Simulation summary

Formula, Case, Functional, Remark, Result
"ClF3 on OH/H-terminated Ge(100)-(2×1), one of each per dimer, with the OH groups all on one side of the dimer row", "intact molecule, surface coverage 0.78 nm^-2", r2SCAN+rVV10, "not checked against measurements; at best metastable, as a reacted form is lower in r2SCAN+rVV10", adsorption energy E_ads (negative = exothermic) -0.92 eV
Si–O bond-breaking reaction of water with SiF3-OSiH3 (a cluster mimicking SiO2) promoted by H2PO4⁻(aq), "microsolvated by 3 extra waters, 1 mol/L etchant, associative route", ωB97M-V/SMD//B3LYP-D4, this method missed its lab check, Gibbs energy ΔG of the post-reactive complex relative to the reactants at infinite separation (25 °C) -2.1 kJ mol⁻¹